First-principles data

Q: What does HSE06 give for LiCuZnHfS4 in P222 (-1% uniaxial strain along [010])?
A: The maximum first-shell bond length around lithium is 2.396 Å and the average strain perpendicular to the loading direction is 0.348 %.

Q: What does r2SCAN give for MgIn7La4Pt2Li2 in P1 (-1% biaxial strain in the (001) plane)?
A: The maximum first-shell bond length around lithium is 3.408 Å and the out-of-plane strain normal to (001) is 0.859 %.

Q: What does r2SCAN give for CoLiN in Pmn2_1 (under biaxial strain of +3% in the (010) plane)?
A: The maximum first-shell bond length around lithium is 2.018 Å and the out-of-plane strain normal to (010) is -2.459 %.